Formula  Space group  Case  Functional  Density of states within about 0.4 eV of the Fermi level [states/eV per atom]
Hf3SiC  Cmcm  neutral O interstitial, 30-atom cell  HSE06 hybrid DFT  0.378